K4Ac3BiO8 in R-3m was studied in r²SCAN, where its potassium 3p occupation number per atom equals 5.9, its potassium 3p band centre (filled states only, valence band top at zero) equals -12.93 eV, its bismuth 6s occupation number per atom equals 1.8, its bismuth 6s band centre (filled states only, valence band top at zero) equals -8.31 eV, its bismuth 6p occupation number per atom equals 1.4 and its bismuth 6p band centre (filled states only, valence band top at zero) equals -2.94 eV.
Within r²SCAN+rVV10, C₁₇H₁₂N₂O in P-1 is found to have a ΔE_f of 0.04 eV per atom.
Ti4CoNi3 in Pmma was studied in r²SCAN, where its calculated band gap equals 0.00 eV.
Within r²SCAN, InAgBa₄ in P4/mmm is found to have a mean Bader effective charge Q_B of Ba of 0.79 e, a mean Bader effective charge Q_B of Ag of -1.55 e and a mean Bader effective charge Q_B of In of -1.60 e.